Calculated properties

Formula; System; Theory; Remark; Result
bare Mo(110); reaction RuCp2 → Ru(C5H5)* + C5H5* (RuCp2 = bis(cyclopentadienyl)ruthenium), 1.12 nm² cell; RPBE//r2SCAN+rVV10; "r2SCAN+rVV10 missed its lab check on barriers; a higher saddle may lie on the way; crowded by its periodic images; the adsorbed molecule has a nearly broken bond"; energy barrier with respect to the adsorbed state 0.75 eV
hydroxylated monoclinic ZrO2(-111), with 4.5 bridging OH per nm², carrying the product of O-H* + Ru(tmm)(CO)3 → O-Ru(CO)3(tmm·H)*; reaction Ru(CO)3(tmm·H)* + H2 → RuH(CO)3* + tmm·H2, 1.33 nm² cell; ωB97M-V//r2SCAN+rVV10; not checked against measurements; "energy barrier with respect to the adsorbed state 1.49 eV; E_TS relative to the separated reactants 1.33 eV; E(adsorbed products) − E(separated reactants) -0.69 eV; E(separated products) − E(separated reactants) 0.61 eV; reaction energy including product desorption, relative to the separated reactants, with the surface annealed -0.75 eV; byproduct desorption energy, E_des 1.30 eV"
otherwise adsorbate-free Si(001)-(2×1); reaction I* + H* → HI(g) (recombinative desorption) at the two atoms of one dimer (Si-I and Si-H), 2.36 nm² cell; RPBE//r2SCAN+rVV10; "r2SCAN+rVV10 missed its lab check on barriers; no saddle was found"; activation energy barrier (E_a) 2.35 eV
amorphous Al2O3 surface with an OH density of 7.2 nm⁻²; "reaction [C5H7O2]* + Mo(PhEt)2 → [C5H7O2]Mo(PhEt)* + PhEt (Mo(PhEt)2 = bis(ethylbenzene)molybdenum) at a full inhibitor layer of acetylacetone (enol) (bound by Hacac + OH* → C5H7O2* + H2O; 3.6 per nm²), less one molecule per cell,, 1.11 nm² cell"; HSE06-D3(BJ)//r2SCAN+rVV10; "not checked against measurements; a lower path may exist; crowded by its periodic images; from a constrained structure, not a true saddle; one patch of a glass that a learned potential made; the slab has a lower form"; energy barrier with respect to the adsorbed state 3.33 eV
adsorbate-free Si0.5Ge0.5(001)-(2×1); reaction SiH3CH3(g) → SiH2CH3* + H* (dissociative adsorption) at the two atoms of one dimer (bare Si and bare Si), 2.46 nm² cell; r2SCAN+rVV10; "this method missed its lab check on barriers; one random arrangement of the alloy"; "activation energy with respect to the adsorbed reactant 0.25 eV; E_TS relative to separated reactants -0.26 eV; reverse activation energy 2.01 eV; overall reaction barrier, maximum energy rise from any state to a subsequent state 0.25 eV"
bare Ru(0001) surface; "reaction C6H17N2Si* + NH3 → SiMe2(NMe2)2 + NH2* at a full inhibitor layer of bis(dimethylamino)dimethylsilane (bound by SiMe2(NMe2)2 → SiC6H17N2* + ½ H2; 1.9 per nm²), 1.57 nm² cell"; r2SCAN+rVV10; "this method missed its lab check on layers' densities and losses; the reference surface relaxed to a lower form"; "energy barrier with respect to the adsorbed state 1.17 eV; E_TS relative to the separated reactants 0.61 eV; E(adsorbed products) − E(separated reactants) -0.37 eV; E(separated products) − E(separated reactants) 0.84 eV; byproduct desorption energy, E_des 1.21 eV"
methylated a-SiO2 representing SiOCH, with surface densities of 2.8 nm⁻² for Si-CH3 and 1.4 nm⁻² for OH; reaction Mo(C6H6)2 → Mo(C6H6)* + C6H6, 1.45 nm² cell; r2SCAN+rVV10; "this method missed its lab check on barriers; a lower path may exist; from a constrained structure, not a true saddle; one patch of a glass that a learned potential made; the slab may have a lower form"; energy barrier with respect to the adsorbed state 1.48 eV
adsorbate-free Si(001)-(2×1) with one P atom immediately below the reaction site; reaction PH3(g) → PH2* + H* (dissociative adsorption) at the two atoms of one dimer (bare Si and bare Si), 2.36 nm² cell; HSE06-D3(BJ)//r2SCAN+rVV10; "r2SCAN+rVV10 missed its lab check on barriers; its electronic state is in doubt; the adsorbed state is at another site"; activation energy with respect to the adsorbed reactant 0.71 eV